r²SCAN+rVV10 gives MoSn2O4 [P21/c, no. 14] a ρ_calc of 6.05 g/cm3, a signed distance to the hull of all other phases (positive above) of 41 meV atom⁻¹, an E_coh of 5.20 eV atom⁻¹ and a DOS at the Fermi level of 0.08 per eV per atom.
PBEsol gives MgAu3Al5 [Imm2] a magnetic moment of 0.00 μB/atom.